Simulation summary

r2SCAN+rVV10 predicts that Tl2ScPuSe4 (P2/m) has a mean Bader basin volume (Tl) of 30.2 Å³, a mean Bader basin volume (Sc) of 11.2 Å³, a mean Bader basin volume (Pu) of 21.2 Å³ and a mean Bader basin volume (Se) of 32.3 Å³.
r2SCAN gives YbCo6Ge6 (P6/mmm) a mean Bader basin volume (Yb) of 13.6 Å³, a mean Bader basin volume (Co) of 11.6 Å³ and a mean Bader basin volume (Ge) of 15.2 Å³.
r2SCAN gives Ba4CaZr5O15 (P4/mmm) a mean Bader basin volume (Ba) of 22.6 Å³, a mean Bader basin volume (Ca) of 14.0 Å³, a mean Bader basin volume (Zr) of 9.8 Å³ and a mean Bader basin volume (O) of 14.2 Å³.
r2SCAN predicts that Y9Mg3C2 (P-3m1) has a mean Bader basin volume (Y) of 22.8 Å³, a mean Bader basin volume (Mg) of 40.8 Å³ and a mean Bader basin volume (C) of 21.2 Å³.
r2SCAN predicts that TmMnGe (P-62m) has a mean Bader basin volume (Tm) of 16.0 Å³, a mean Bader basin volume (Mn) of 16.1 Å³ and a mean Bader basin volume (Ge) of 25.1 Å³.
r2SCAN gives Zr2N (R-3m) a mean Bader basin volume (Zr) of 18.3 Å³ and a mean Bader basin volume (N) of 12.6 Å³.
r2SCAN predicts that MnRuIr2 (P4/mmm) has a mean Bader basin volume (Mn) of 9.2 Å³, a mean Bader basin volume (Ru) of 13.6 Å³ and a mean Bader basin volume (Ir) of 16.1 Å³.
r2SCAN gives TiTaCAs (P-6m2) a mean Bader basin volume (Ti) of 8.9 Å³, a mean Bader basin volume (Ta) of 12.5 Å³, a mean Bader basin volume (C) of 12.8 Å³ and a mean Bader basin volume (As) of 20.4 Å³.
r2SCAN gives Fe2Pd9Ag (P4/mmm) a mean Bader basin volume (Fe) of 10.7 Å³, a mean Bader basin volume (Pd) of 15.6 Å³ and a mean Bader basin volume (Ag) of 15.1 Å³.
r2SCAN gives RhV2Se4 (C2/m) a mean Bader basin volume (Rh) of 15.4 Å³, a mean Bader basin volume (V) of 10.6 Å³ and a mean Bader basin volume (Se) of 23.6 Å³.
r2SCAN gives W2Mn21C6 (Fm-3m) a mean Bader basin volume (W) of 16.4 Å³, a mean Bader basin volume (Mn) of 10.2 Å³ and a mean Bader basin volume (C) of 9.5 Å³.
r2SCAN+rVV10 gives C10H8CdN2O4S (P-421m) a mean Bader basin volume (N) of 13.5 Å³, a mean Bader basin volume (H) of 5.7 Å³, a mean Bader basin volume (Cd) of 14.7 Å³, a mean Bader basin volume (C) of 10.8 Å³, a mean Bader basin volume (O) of 15.8 Å³ and a mean Bader basin volume (S) of 3.5 Å³.